r2SCAN gives CoAl (Pm$\bar{3}$m, cubic) (tensile axis ∥ [100], all other σ$_{ij}$ = 0) (remark: run without spin, though a magnetic state lies lower at the highest stress) a d(Co–Co) (most elongated Co–Co bond, tensile strain ε = 0%) of 2.820 Å, a d(Co–Co) (most elongated Co–Co bond, tensile strain ε = 1%) of 2.848 Å, a d(Co–Co) (most elongated Co–Co bond, tensile strain ε = 2.5%) of 2.890 Å, a d(Co–Co) (most elongated Co–Co bond, tensile strain ε = 5%) of 2.961 Å, a d(Co–Co) (most elongated Co–Co bond, tensile strain ε = 7.5%) of 3.031 Å and a d(Co–Co) (most elongated Co–Co bond, tensile strain ε = 10%) of 3.102 Å.